| compound | space group | functional | volume [Å³/atom] |
|---|---|---|---|
| ordered Ga0.5Al0.5As0.75Sb0.25 | C2, #5 | GFN1-xTB (tight binding) | 24 |